Sr2Sn2AsP (space group Pm) by PBEsol+D3(BJ) (remark: doubtful: it includes the strain energy of another functional's geometry) => energy of mixing from SrSnAs and SrSnP in the Cmcm structure 8.206 meV/atom